Simulation summary

Formula  System  Method  Remark  Distance from the attacked In to the leaving O [Å]  Distance from the attacked In to the molecule's attacking H [Å]  Distance from the molecule's attacking H to the transferred H [Å]  Distance from the leaving O to the transferred H [Å]
amorphous In2O3  reaction In-O + H2 → In-H + H-O of one molecule with one In-O bond, at one 2.11 Å bond picked as typical, with the attacked In bonded to 5 O, and the leaving O to 4 In at angles of 99°, 117° and 126° to the bond, in the product  r2SCAN+rVV10  a learned potential made the glass; other bonds change too; reducing the cations instead may be far more favourable  3.02  1.77  1.22  1.00